Relaxed structures from a DFT study of HNMe2 adsorbed on bare IrO2(110)

They can include metastable forms and reference structures, such as a clean host or a free molecule. Learned potentials proposed many of the starting structures, and made any amorphous part.

A slab (C2H7Ir36NO72), relaxed in r2SCAN+rVV10 with the first 36 atoms held:
118
Lattice="11.395 0 0 -4.3741 10.5221 0 0 0 30" pbc="T T F"
O 0 0 5
O 8.767 1.754 5
O 6.139 3.507 5
O 3.51 5.261 5
O 0.882 7.015 5
O -1.746 8.768 5
O 2.398 0.747 6.21
Ir 4.383 0.877 6.21
Ir 10.081 0.877 6.21
O 6.369 1.006 6.21
O -0.23 2.501 6.21
Ir 1.755 2.631 6.21
Ir 7.453 2.631 6.21
O 3.741 2.76 6.21
O 8.537 4.255 6.21
Ir -0.873 4.384 6.21
Ir 4.824 4.384 6.21
O 1.113 4.513 6.21
O 5.908 6.008 6.21
Ir 2.196 6.138 6.21
Ir 7.894 6.138 6.21
O -1.516 6.267 6.21
O 3.28 7.762 6.21
Ir -0.432 7.891 6.21
Ir 5.266 7.891 6.21
O 7.251 8.021 6.21
O 0.652 9.516 6.21
Ir -3.06 9.645 6.21
Ir 2.638 9.645 6.21
O 4.623 9.774 6.21
O 0 0 7.419
O 8.767 1.754 7.419
O 6.139 3.507 7.419
O 3.51 5.261 7.419
O 0.882 7.015 7.419
O -1.746 8.768 7.419
O 4.271 0.709 8.126
O 1.612 2.424 8.123
O -1.009 4.18 8.125
O 7.759 5.927 8.123
O 5.153 7.723 8.126
O 2.496 9.433 8.119
O 6.743 1.557 9.281
Ir 3.024 1.693 9.338
O 4.111 3.318 9.28
Ir 0.398 3.445 9.343
O 1.483 5.07 9.28
Ir 9.167 5.197 9.343
O -1.144 6.823 9.28
Ir 6.541 6.95 9.338
O 7.625 8.576 9.28
Ir 3.903 8.711 9.338
O 4.989 10.332 9.281
Ir 1.289 10.456 9.338
O 1.942 0.066 9.442
Ir 8.724 1.69 9.37
O -0.685 1.819 9.448
Ir 6.095 3.442 9.37
O 8.082 3.573 9.448
Ir 3.468 5.197 9.368
O 5.454 5.326 9.442
Ir 0.839 6.95 9.367
O 2.826 7.08 9.428
Ir -1.789 8.704 9.368
O 0.196 8.835 9.428
Ir 6.977 10.457 9.37
O 4.439 0.963 10.547
O 5.325 7.976 10.547
O 1.809 2.712 10.559
O -0.814 4.473 10.564
O 7.949 6.219 10.559
O 2.628 9.631 10.555
O 8.671 1.609 11.324
O 6.042 3.364 11.323
O 3.415 5.11 11.321
O 0.78 6.862 11.323
O -1.848 8.622 11.321
O 6.926 10.377 11.323
Ir 4.277 0.724 12.445
Ir 5.166 7.735 12.446
O 2.296 0.6 12.526
O -0.334 2.349 12.534
Ir 1.648 2.476 12.464
O 8.437 4.1 12.535
Ir -0.978 4.227 12.47
O 5.811 5.857 12.526
Ir 2.099 5.981 12.548
Ir 7.793 5.98 12.464
O 3.186 7.598 12.478
Ir -0.539 7.741 12.548
O 0.537 9.366 12.477
Ir 2.532 9.487 12.529
Ir 9.977 0.719 12.552
O 6.263 0.855 12.572
Ir 7.347 2.474 12.552
O 3.637 2.606 12.607
Ir 4.723 4.23 12.555
O 1.01 4.363 12.613
O -1.615 6.115 12.614
O 7.149 7.866 12.607
Ir -3.164 9.492 12.555
O 4.524 9.619 12.573
O 8.659 1.593 13.728
O 6.048 3.366 13.723
O 3.427 5.139 13.721
O 0.817 6.916 13.734
O -1.826 8.644 13.721
O 6.926 10.385 13.722
H 1.778 8.361 14.624
N 2.352 9.221 14.604
H 4.09 8.056 14.868
H 0.608 10.378 14.867
H 6.521 0.715 15.19
H 4.292 9.805 15.194
C 3.628 8.948 15.299
C 1.61 10.296 15.298
H 3.434 8.746 16.355
H 1.499 10.041 16.354

A slab (C2H7Ir36NO72), relaxed in r2SCAN+rVV10 with the first 36 atoms held:
118
Lattice="11.395 0 0 -4.3741 10.5221 0 0 0 30" pbc="T T F"
O 0 0 5
O 8.767 1.754 5
O 6.139 3.507 5
O 3.51 5.261 5
O 0.882 7.015 5
O -1.746 8.768 5
O 2.398 0.747 6.21
Ir 4.383 0.877 6.21
Ir 10.081 0.877 6.21
O 6.369 1.006 6.21
O -0.23 2.501 6.21
Ir 1.755 2.631 6.21
Ir 7.453 2.631 6.21
O 3.741 2.76 6.21
O 8.537 4.255 6.21
Ir -0.873 4.384 6.21
Ir 4.824 4.384 6.21
O 1.113 4.513 6.21
O 5.908 6.008 6.21
Ir 2.196 6.138 6.21
Ir 7.894 6.138 6.21
O -1.516 6.267 6.21
O 3.28 7.762 6.21
Ir -0.432 7.891 6.21
Ir 5.266 7.891 6.21
O 7.251 8.021 6.21
O 0.652 9.516 6.21
Ir -3.06 9.645 6.21
Ir 2.638 9.645 6.21
O 4.623 9.774 6.21
O 0 0 7.419
O 8.767 1.754 7.419
O 6.139 3.507 7.419
O 3.51 5.261 7.419
O 0.882 7.015 7.419
O -1.746 8.768 7.419
O 4.245 0.669 8.119
O 1.65 2.471 8.127
O -1.012 4.183 8.123
O 7.761 5.938 8.126
O 5.134 7.685 8.123
O 2.532 9.487 8.126
O 6.735 1.567 9.291
Ir 3.036 1.688 9.339
O 4.119 3.312 9.291
Ir 0.4 3.452 9.338
O 1.487 5.076 9.287
Ir 9.168 5.204 9.343
O -1.141 6.828 9.284
Ir 6.543 6.956 9.343
O 7.625 8.582 9.283
Ir 3.917 8.709 9.338
O 4.999 10.336 9.287
Ir 1.276 10.466 9.338
O 1.942 0.07 9.421
Ir 8.726 1.694 9.372
O -0.682 1.825 9.437
Ir 6.1 3.449 9.372
O 8.085 3.578 9.445
Ir 3.472 5.2 9.372
O 5.458 5.331 9.445
Ir 0.844 6.955 9.368
O 2.83 7.085 9.436
Ir -1.785 8.709 9.367
O 0.202 8.834 9.421
Ir 6.981 10.463 9.368
O 1.814 2.721 10.548
O 2.699 9.734 10.547
O 4.344 0.818 10.555
O -0.817 4.468 10.559
O 7.958 6.233 10.564
O 5.322 7.974 10.558
O 8.688 1.629 11.325
O 6.057 3.385 11.327
O 3.426 5.139 11.325
O 0.798 6.885 11.323
O -1.832 8.638 11.323
O 6.935 10.394 11.323
Ir 1.658 2.49 12.448
Ir 2.547 9.501 12.446
O 2.303 0.617 12.509
Ir 4.301 0.751 12.534
O 6.29 0.871 12.547
O -0.322 2.367 12.537
O 8.444 4.123 12.55
Ir -0.969 4.246 12.466
O 5.823 5.872 12.549
Ir 7.803 6 12.472
O 3.192 7.625 12.537
Ir 5.176 7.749 12.465
O 0.57 9.377 12.507
Ir 9.989 0.735 12.556
Ir 7.368 2.492 12.552
O 3.646 2.634 12.553
Ir 4.73 4.252 12.553
O 1.018 4.373 12.597
Ir 2.102 5.997 12.556
O -1.604 6.135 12.602
Ir -0.519 7.758 12.551
O 7.164 7.888 12.601
Ir -3.148 9.513 12.551
O 4.531 9.633 12.596
O 8.681 1.625 13.723
O 6.023 3.332 13.738
O 3.426 5.133 13.724
O 0.804 6.904 13.723
O -1.813 8.666 13.727
O 6.949 10.407 13.723
N 4.422 0.924 14.623
H 4.973 1.792 14.688
H 2.639 2.022 14.881
H 1.813 10.32 14.869
H 2.498 0.26 15.167
H 0.288 9.419 15.153
C 3.126 1.139 15.303
C 0.806 10.367 15.293
H 5.275 0.07 16.357
H 3.296 1.323 16.366

A slab (C2H7Ir36NO72), relaxed in rev-vdW-DF2 with the first 36 atoms held:
118
Lattice="11.4679 0 0 -4.4021 10.5894 0 0 0 30.192" pbc="T T F"
O 0 0 5.032
O 8.823 1.765 5.032
O 6.178 3.529 5.032
O 3.533 5.295 5.032
O 0.888 7.06 5.032
O -1.757 8.824 5.032
O 2.413 0.752 6.25
Ir 4.411 0.883 6.25
Ir 10.146 0.883 6.25
O 6.41 1.012 6.25
O -0.232 2.517 6.25
Ir 1.766 2.648 6.25
Ir 7.501 2.648 6.25
O 3.765 2.778 6.25
O 8.592 4.282 6.25
Ir -0.879 4.412 6.25
Ir 4.855 4.412 6.25
O 1.12 4.542 6.25
O 5.946 6.046 6.25
Ir 2.21 6.177 6.25
Ir 7.944 6.177 6.25
O -1.526 6.307 6.25
O 3.301 7.812 6.25
Ir -0.435 7.941 6.25
Ir 5.3 7.941 6.25
O 7.297 8.072 6.25
O 0.656 9.577 6.25
Ir -3.08 9.707 6.25
Ir 2.655 9.707 6.25
O 4.653 9.837 6.25
O 0 0 7.467
O 8.823 1.765 7.467
O 6.178 3.529 7.467
O 3.533 5.295 7.467
O 0.888 7.06 7.467
O -1.757 8.824 7.467
O 4.262 0.652 8.194
O 1.6 2.405 8.189
O -1.04 4.171 8.191
O 7.784 5.93 8.189
O 5.143 7.715 8.194
O 2.488 9.457 8.188
O 6.772 1.548 9.327
O 4.124 3.318 9.324
O 1.479 5.082 9.325
O -1.165 6.846 9.325
O 7.658 8.611 9.324
O 5.007 10.377 9.327
Ir 3.03 1.682 9.405
Ir 8.766 1.68 9.433
Ir 0.387 3.447 9.41
Ir 6.121 3.443 9.433
Ir 3.476 5.21 9.43
Ir 9.212 5.21 9.41
Ir 0.831 6.974 9.43
Ir 6.568 6.973 9.405
Ir -1.814 8.739 9.43
Ir 3.916 8.746 9.408
Ir 1.282 10.504 9.407
Ir 7.008 10.504 9.433
O 1.94 0.045 9.527
O -0.704 1.81 9.532
O 8.119 3.574 9.532
O 5.474 5.339 9.527
O 2.829 7.103 9.514
O 0.182 8.869 9.513
O 4.459 0.961 10.618
O 1.811 2.717 10.631
O -0.83 4.486 10.636
O 7.991 6.245 10.631
O 5.353 8.016 10.618
O 2.637 9.681 10.638
O 8.703 1.586 11.4
O 6.058 3.351 11.401
O 3.413 5.106 11.398
O 0.76 6.868 11.399
O -1.886 8.641 11.398
O 6.946 10.41 11.401
Ir 4.272 0.69 12.537
Ir 5.174 7.74 12.537
O 2.284 0.569 12.636
Ir 10.013 0.684 12.638
O -0.361 2.33 12.646
Ir 7.368 2.45 12.638
Ir 1.63 2.453 12.561
O 8.468 4.091 12.647
Ir -1.011 4.214 12.567
Ir 4.726 4.215 12.642
O 5.826 5.858 12.636
Ir 2.084 5.977 12.632
Ir 7.817 5.976 12.561
O 3.184 7.608 12.572
Ir -0.571 7.749 12.632
O 0.512 9.391 12.571
Ir -3.212 9.512 12.642
Ir 2.52 9.507 12.622
O 6.271 0.817 12.673
O 3.629 2.578 12.711
O 0.986 4.348 12.717
O -1.654 6.11 12.717
O 7.165 7.87 12.711
O 4.525 9.634 12.674
O 8.684 1.558 13.821
O 6.058 3.345 13.816
O 3.421 5.13 13.813
O 0.798 6.925 13.826
O -1.866 8.658 13.813
O 6.941 10.408 13.816
H 1.748 8.358 14.717
N 2.329 9.228 14.713
H 4.079 8.057 14.98
H 0.578 10.4 14.971
H 6.529 0.654 15.341
H 4.268 9.812 15.345
C 3.601 8.944 15.423
C 1.579 10.297 15.418
H 3.388 8.722 16.479
H 1.45 10.017 16.474

A slab (C2H7Ir36NO72), relaxed in vdW-DF2 with the first 36 atoms held:
118
Lattice="11.7722 0 0 -4.5189 10.8703 0 0 0 30.993" pbc="T T F"
O 0 0 5.166
O 9.057 1.812 5.166
O 6.342 3.623 5.166
O 3.626 5.435 5.166
O 0.911 7.247 5.166
O -1.804 9.058 5.166
O 2.477 0.772 6.416
Ir 4.528 0.906 6.416
Ir 10.415 0.906 6.416
O 6.58 1.039 6.416
O -0.238 2.584 6.416
Ir 1.813 2.718 6.416
Ir 7.7 2.718 6.416
O 3.865 2.851 6.416
O 8.82 4.396 6.416
Ir -0.902 4.529 6.416
Ir 4.984 4.529 6.416
O 1.15 4.662 6.416
O 6.104 6.207 6.416
Ir 2.269 6.341 6.416
Ir 8.155 6.341 6.416
O -1.566 6.474 6.416
O 3.389 8.019 6.416
Ir -0.446 8.152 6.416
Ir 5.44 8.152 6.416
O 7.491 8.287 6.416
O 0.674 9.831 6.416
Ir -3.161 9.964 6.416
Ir 2.725 9.964 6.416
O 4.776 10.098 6.416
O 0 0 7.665
O 9.057 1.812 7.665
O 6.342 3.623 7.665
O 3.626 5.435 7.665
O 0.911 7.247 7.665
O -1.804 9.058 7.665
O 4.404 0.709 8.419
O 1.673 2.511 8.413
O -1.038 4.324 8.415
O 8.018 6.13 8.413
O 5.306 7.962 8.418
O 2.583 9.752 8.415
O 6.967 1.609 9.602
O 4.247 3.426 9.598
O 1.532 5.237 9.6
O -1.182 7.049 9.6
O 7.876 8.86 9.599
O 5.154 10.674 9.603
Ir 3.127 1.749 9.664
Ir 9.015 1.748 9.689
Ir 0.413 3.561 9.669
Ir 6.299 3.558 9.689
Ir 3.584 5.37 9.686
Ir 9.472 5.371 9.668
Ir 0.868 7.182 9.687
Ir 6.757 7.181 9.662
Ir -1.847 8.994 9.687
Ir 4.034 9.002 9.67
Ir 1.334 10.804 9.671
Ir 7.21 10.805 9.69
O 2.009 0.07 9.766
O -0.706 1.882 9.77
O 8.351 3.693 9.77
O 5.636 5.505 9.765
O 2.92 7.316 9.755
O 0.204 9.129 9.756
O 4.579 0.987 10.914
O 1.86 2.79 10.926
O -0.85 4.606 10.931
O 8.205 6.412 10.925
O 5.497 8.23 10.912
O 2.715 9.95 10.94
O 8.969 1.677 11.712
O 6.251 3.488 11.711
O 3.535 5.289 11.709
O 0.813 7.1 11.712
O -1.901 8.919 11.71
O 7.165 10.735 11.713
Ir 4.421 0.761 12.889
Ir 1.71 2.571 12.915
Ir -1.001 4.379 12.92
Ir 8.061 6.187 12.913
O 3.307 7.859 12.938
Ir 5.351 7.996 12.884
O 2.381 0.636 13.004
Ir 10.316 0.755 12.992
O 6.473 0.894 13.027
O -0.335 2.444 13.012
Ir 7.599 2.567 12.99
O 8.728 4.251 13.01
Ir 4.887 4.379 12.995
O 6.017 6.064 12.998
Ir 2.175 6.189 12.987
Ir -0.55 8.007 12.989
O 0.56 9.695 12.956
Ir -3.261 9.817 12.996
Ir 2.627 9.812 12.983
O 4.686 9.941 13.03
O 3.761 2.7 13.065
O 1.049 4.516 13.072
O -1.662 6.324 13.071
O 7.393 8.131 13.064
O 8.95 1.651 14.197
O 6.254 3.484 14.191
O 3.545 5.316 14.19
O 0.853 7.158 14.203
O -1.885 8.933 14.191
O 7.159 10.733 14.193
H 1.812 8.764 15.194
N 2.464 9.562 15.156
H 4.083 8.203 15.421
H 5.377 0.061 15.465
H 4.481 9.919 15.743
H 7.002 0.724 15.783
C 3.731 9.139 15.853
C 1.841 10.722 15.885
H 3.517 8.971 16.91
H 1.721 10.46 16.939
